When a single W adatom on the Mo(110) surface whose outermost layer is one-quarter Pd is calculated with transition-state theory on RPBE with r2SCAN+rVV10's prefactor (remark: not checked against measurements; the added element's arrangement is assumed; the prefactor is assumed, and may be tenfold off), the site-exchange rate per path with a top-layer atom, 25 °C is 0.012 s⁻¹, the site-exchange rate per path with a top-layer atom, 100 °C is 8.4 s⁻¹, the site-exchange rate per path with a top-layer atom, 250 °C is 15000 s⁻¹ and the site-exchange rate per path with a top-layer atom, 400 °C is 930000 s⁻¹. When a single Ru adatom on one layer of pseudomorphic Cu on Pt(111) is calculated with transition-state theory on RPBE with r2SCAN+rVV10's prefactor (remark: not checked against measurements; the adatom is metastable, as it's lower once it enters or rearranges the surface; it's partly embedded in the top layer; functionals disagree on its spin; the added element's arrangement is assumed; the prefactor is assumed, and may be tenfold off; only a scale, as the barrier is under 3 kT), the site-exchange rate per path with a top-layer atom, 25 °C is 8.2e+11 s⁻¹, the site-exchange rate per path with a top-layer atom, 100 °C is 1.1e+12 s⁻¹, the site-exchange rate per path with a top-layer atom, 250 °C is 1.6e+12 s⁻¹ and the site-exchange rate per path with a top-layer atom, 400 °C is 1.9e+12 s⁻¹.